* aqueous Si-O bond cleavage by the HF + H3O⁺ pair in the silylated oxide or low-k film cluster model Si(CH2CH2CF3)(CH3)2-OSiH3, 3 additional explicit water molecules, 1 M preassociated etchant, direct pathway without adduct formation: LC-ωPBE-D3(BJ)/SMD//B3LYP-D4 (remark: this method missed its lab check; the change with temperature is unreliable) per-bond log10 TST rate (rate in s⁻¹) for 1 M preassociated etchant at T = 80 °C -1.4
* bixbyite yttrium oxide, O self-interstitial adjacent to the O self-interstitial (O(i)–O(i)), charge +1, spin 1/2, about C1 symmetry, nucleus: O with 1 O at 1.32 Å and 3 Y at 2.33 to 2.64 Å, 1.32 Å from the atom with the most spin: HSE06 ¹⁷O HFC principal value A_ii (lowest in magnitude) 34.3 MHz, ¹⁷O principal hyperfine coupling constant (middle by magnitude) 38.1 MHz, principal component of A(¹⁷O) with the largest absolute value -165 MHz, core-polarization contribution to the ¹⁷O isotropic hyperfine coupling constant 53.7 MHz
* CuAu-I ordered In0.5Ga0.5As, Be-on-Ga substitution adjacent to a Si-on-In substitution (Be(Ga)–Si(In)), In and Ga in alternate (001) planes (the real alloy is mostly random), charge 0, atom: As with 1 Si at 2.40 Å, 1 Be at 2.41 Å, 1 Ga at 2.53 Å and 1 In at 2.65 Å, 2.4 Å from the defect: HSE06 ΔSCF on r2SCAN geometries (remark: such values missed their lab check; one k-point can split like atoms by about 0.3 eV) As 3d binding energy shift with respect to the pristine bulk 0.23 eV
* a-In-Ga-Zn-O (In:Ga:Zn = 2:2:1) containing an H_i defect, structure 5, 168 atoms per cell, E_F = E_C, μ = ½E(H2): HISS (remark: a learned potential made the glass; not checked against measurements) formation energy of the charge -1 defect at its most stable site as an OH group with two electrons trapped alongside 0.02 eV
* a-In-Ga-O (cation ratio In:Ga = 1:2), In atom (bonded to 5 O; 2.87 Å from the defect) at interstitial H (charge +1; as a hydroxyl; nearest metals Ga at 2.5 Å, In at 2.6 Å, Ga at 2.6 Å, In at 2.7 Å and In at 2.9 Å): r2SCAN (remark: such values missed their lab check, which had only other elements; a learned potential made the glass) ¹¹⁵In quadrupole coupling C_Q (eQV_zz/h) 221 MHz, EFG tensor asymmetry 0.52
* a shorted capacitor of wurtzite Ga0.67Sc0.33N (0001) between Ir(111) electrodes, 8 cation planes thick, ordered alloy with zigzag chains of the rarer cation, fcc Ir strained to fit the film, abrupt single-domain model, at the interface that the polarization points toward: r2SCAN+rVV10 (remark: not checked against measurements) d(outermost film cations–first electrode plane) 2.47 Å, buckling of the first electrode layer 0.12 Å, net Bader charge on the half of the electrode adjacent to the interface -3.24 e/nm², mean N Bader charge (outermost N sites of the film) -1.63 e, furthest extent of the film's nitrogen beyond its last cation layer towards the electrode -0.56 Å
* the reaction HI* → H* + I* on Rh(111) precovered with 3.0 CH2CHCH2 per nm², 1.01 nm² cell: optB88-vdW//rev-vdW-DF2 (remark: the same calculation in rev-vdW-DF2 missed its lab check on clean surfaces' barriers; any barrier to entering the layer is left out; the saddle is mainly another motion than the bond's breaking) saddle-point energy with respect to the gaseous reactant -0.55 eV
* gallium nitride, In-on-Ga substitution adjacent to a Mn-on-Ga substitution (In(Ga)–Mn(Ga)), charge 0, spin 2, about Cs symmetry, nucleus: N with 3 Ga at 1.94 Å and 1 Mn at 2.03 Å, 2.03 Å from the atom with the most spin: HSE06 p contribution to the site's PAW-sphere spin magnetisation 0.026 electrons
* a shorted capacitor of polar (Pca21) Hf0.5Zr0.5O2 (001) between RuAl(110) electrodes, 8 cation planes thick, ordered alloy, CsCl-type RuAl strained to fit the film, abrupt single-domain model, polarization counted from cubic fluorite, with 1/2 O added for each outermost cation at its top interface, polarized away from the top interface: spin-polarized r2SCAN+rVV10 on geometries relaxed without spin (remark: not checked against measurements; includes any change in the interface's reconstruction) uncorrected oxygen incorporation energy at the stoichiometric interface with respect to O2 at 0 K -3.66 eV per O added
* overall reaction Ti(N(CH3)2)4(g) + 2 SiH4(g) → TiSi2(s) + 4 HCN(g) + 6 H2(g) + 4 CH4(g): CCSD(T) with measured sublimation enthalpies and rev-vdW-DF2's formation energy of the solid ΔH_298K for the reaction 2.70 eV
* interstitial tin impurity in amorphous hydrogenated carbon (a-C:H, 36% H), +1 charge state, Fermi level at the middle of the gap, averaged over supercells using the most stable site in each: r2SCAN+rVV10 on r2SCAN geometries (remark: not checked against measurements; the glass is a bond-switching model; charge or spin leaves the guest in some cells) solution energy relative to bulk Sn 2.57 eV, solution energy (atomic Sn reference) -0.82 eV
* clean β-Si3N4(0001) slab, C atom (bonded to 2 F and 2 C; C-F 1.33 Å, C-C 1.57 to 1.58 Å; one of 3 alike) of intact adsorbed octafluorocyclobutane, surface concentration Γ = 0.67 nm⁻²: r2SCAN+rVV10 (remark: the surface is metastable, as it has a lower form; at best metastable, as a reacted form is lower) height above the topmost non-hydrogen atom of the adsorbate-free surface 2.8 Å